Computed values

## MnCo2Al in Fm-3m
DFT-PBEsol results
density of states within about 0.4 eV of the Fermi energy: 0.716 states/eV per atom
spin polarization near the Fermi level: 68.55 %
maximum local spin moment: 2.589 μB

## trigonal MoW₂Ta₃ in P3m1, vanadium-on-Mo substitution, 1 in 6
DFT-r2SCAN results
density of states within about 0.4 eV of the Fermi energy: 0.765 states/eV per atom

## triclinic Sn₃Au₈Ba₃ in P-1, Al-on-Sn substitution (5-fold site), 1 in 6
HISS results
density of states within about 0.4 eV of the Fermi energy: 0.339 states/eV per atom

## Ba3Pb5 in Cmcm, Ag substituting for Pb (11-fold site), 1 in 20
DFT (LDA) results
density of states within about 0.4 eV of the Fermi energy: 0.533 states/eV per atom

## Ta3TiPt2Al6 in P3m1
DFT-PBEsol results
density of states within about 0.4 eV of the Fermi energy: 0.540 states/eV per atom
Ta₂PtAl₃–Ti₂PtAl₃ mixing energy (P63/mmc endmembers as reference): 6.920 meV/atom

## cubic Zn₃Zr₃N in Fd-3m, Ta-on-Zr substitution, 1 in 12
OFR2 results
density of states within about 0.4 eV of the Fermi energy: 0.632 states/eV per atom

## trigonal Bi₂RuZr₆ in P31m
DFT-PBEsol results
density of states within about 0.4 eV of the Fermi energy: 0.919 states/eV per atom

## tetragonal Ni₃Pt₅ in P4/mmm, Zn-on-Ni substitution (site 1 of 2), 16.7% Zn
DFT-r2SCAN results
density of states within about 0.4 eV of the Fermi energy: 0.871 states/eV per atom
spin polarization near the Fermi level: -43.94 %
maximum local spin moment: 0.957 μB